{"compound": "SnInAg2Ba", "space_group": "I-4m2", "method": "PBEsol", "frequency of the lowest Γ-point optical mode (negative values denote imaginary frequencies) [1/cm]": 58.72, "phonon resistivity ρ_ph perpendicular to c at T = 300 K [uOhm cm]": 18.00, "phonon contribution to the c-axis resistivity at 300 K [uOhm cm]": 43.90, "λ_ep": 0.514, "average distance an electron travels between collisions at 300 K [nm]": 6.361}
{"compound": "Sn2Mg", "space_group": "C2/c", "method": "LDA", "electronic density of states near the Fermi level (within about 0.2 eV) [states/eV per atom]": 0.468}
{"compound": "Mg3SrS4", "space_group": "Cmmm", "method": "MACE-MPA-0 (machine-learned potential)", "frequency of the lowest Γ-point optical mode (negative values denote imaginary frequencies) [1/cm]": 65.76}
{"compound": "InYS2", "space_group": "R-3m", "method": "HSE06", "calculated minimum direct band gap [eV]": 2.777, "harmonic mean of the directional hole effective masses [m_e]": 0.298}